DFT results

compound & space group & system & method & volume [A^3/atom] \\
\hline
triclinic BeZnSiGeAs₄ & P1 & - & DFT (PBEsol) & 20.5 \\
orthorhombic CClF₃ (Freon 13) & Cmc2₁ & at 3 GPa & HSE06+D3 & 13.5 \\
tetragonal LaSc₃Co₄Ge₂Si₂ & I4mm & -3% biaxial strain in the (001) plane & r2SCAN meta-GGA & 16.6 \\
VNi & P4/mmm & +1% uniaxial strain along [001] & WC & 11.6 \\
trigonal Na₂BeSnP₂ & P3m1 & - & DFT-LDA & 20.2 \\
hexagonal SiAs₂O₇ & P6₃/m & - & MACE-MPA-0 (machine-learned potential) & 13.6 \\
triclinic C₄H₂₀B₄Cl₂N₂O₆ & P-1 & at 3 GPa & r2SCAN+rVV10 & 7.9 \\
tetragonal CaPdBN & P4/nmm & +2% biaxial strain in the (110) plane & r2SCAN meta-GGA & 13.9 \\